Within GGA-PBE, AlAsGa2P2 (Imm2) (remark: doubtful: it includes the strain energy of another functional's geometry) is found to have an E_f of -0.47 eV/atom.

Within GGA-PBEsol, Ge8Mo3Ti (Pm) is found to have an E_f of -0.27 eV/atom.

Within PBE+D3(BJ), NaGeI3 (P21/m) is found to have an E_f of -0.93 eV/atom.

ordered PdTe0.5S1.5 (P21) was studied in r²SCAN (remark: doubtful: it includes the strain energy of another functional's geometry), where its E_f equals -0.19 eV/atom.